Simulation summary

We ran r2SCAN on a (111)-oriented Ni13Ir3 surface (space group Amm2) and found that its H2O adsorption energy using the regularized-restored SCAN (r²SCAN) functional is -0.57 eV, its NH3 adsorption energy using the regularized-restored SCAN (r²SCAN) functional is -0.97 eV and its r2SCAN adsorption energy difference (H2O minus NH3) is 0.404 eV. We ran r2SCAN on a (201)-oriented Hf2Rh5Ga surface (space group Pbam) and found that its H2O adsorption energy using the regularized-restored SCAN (r²SCAN) functional is -0.96 eV, its NH3 adsorption energy using the regularized-restored SCAN (r²SCAN) functional is -1.25 eV and its r2SCAN adsorption energy difference (H2O minus NH3) is 0.286 eV.